First-principles data

| Formula | Symmetry | System | Theory | Remark | Result |
|---|---|---|---|---|---|
| Cd2ZnSeTe2 | Cm | P substituting for Se, 1 in 6 | DFT-HSE06 | - | calculated widest DOS gap near the Fermi level E$_{F}$ 1.587 eV; calculated highest occupied to lowest unoccupied eigenvalue gap 0.000 eV |
| GaSi$_{3}$C$_{3}$N | #6 | neutral Ga vacancy, 32-atom cell | r²SCAN+rVV10 | - | calculated widest DOS gap near the Fermi level E$_{F}$ 1.448 eV; calculated highest occupied to lowest unoccupied eigenvalue gap 0.000 eV |
| Y3Sc4InN8 | P-4m2 | - | DFT-HSE06 | - | calculated widest DOS gap near the Fermi level E$_{F}$ 1.328 eV; calculated highest occupied to lowest unoccupied eigenvalue gap 1.328 eV |
| Ga$_{4}$NP$_{2}$As | #115 | neutral As vacancy, 32-atom cell | DFT-HSE06 | - | calculated widest DOS gap near the Fermi level E$_{F}$ 0.321 eV; calculated highest occupied to lowest unoccupied eigenvalue gap 0.000 eV |
| Zr3SiO8 | I-42m | neutral Zr vacancy (8-fold site), 24-atom cell | DFT-PBEsol | - | calculated widest DOS gap near the Fermi level E$_{F}$ 3.796 eV; calculated highest occupied to lowest unoccupied eigenvalue gap 0.000 eV |
| monoclinic NaOH | P21/m | neutral O vacancy, 24-atom cell | PBEsol0 | - | calculated widest DOS gap near the Fermi level E$_{F}$ 5.507 eV; calculated highest occupied to lowest unoccupied eigenvalue gap 5.507 eV |
| orthorhombic CaZrO$_{3}$ | - | Ta on the Ca site, 12.5% Ta | DFT-HSE06 | - | calculated widest DOS gap near the Fermi level E$_{F}$ 3.647 eV; calculated highest occupied to lowest unoccupied eigenvalue gap 1.595 eV; total spin moment per cell 1 μB; max. atomic spin moment m$_{s}$ 0.417 μB |
| orthorhombic CaGe$_{2}$O$_{5}$ | - | Br on the O site (site 1 of 4), 1 in 20 | DFT-HSE06 | - | calculated widest DOS gap near the Fermi level E$_{F}$ 3.155 eV; calculated highest occupied to lowest unoccupied eigenvalue gap 0.000 eV |
| K2PdS2 | Immm | - | DFT-HSE06 | - | calculated widest DOS gap near the Fermi level E$_{F}$ 2.239 eV; calculated highest occupied to lowest unoccupied eigenvalue gap 2.239 eV |
| NaSnBr3 | - | Cl atom occupying a Br lattice site (Cl_{Br}) (next to 3 Na and 3 Sn) in a sheet, substituted fraction x = 1/12 | DFT (LDA) | - | calculated widest DOS gap near the Fermi level E$_{F}$ 2.249 eV; calculated highest occupied to lowest unoccupied eigenvalue gap 2.249 eV |
| Li$_{5}$CuO$_{4}$ | #12 | neutral Cu vacancy, 40-atom cell | DFT-PBEsol | doubtful | calculated widest DOS gap near the Fermi level E$_{F}$ 0.452 eV |
| CuTiO$_{3}$ | #2 | - | r²SCAN+D3(BJ) | - | calculated widest DOS gap near the Fermi level E$_{F}$ 1.265 eV; calculated highest occupied to lowest unoccupied eigenvalue gap 1.265 eV |